TlBaPb₂Cl₈ (Pmmm); r²SCAN+rVV10; formation energy: -1.66 eV/atom
VNi₁₄Si (P4/mmm); r²SCAN; formation energy: -0.13 eV/atom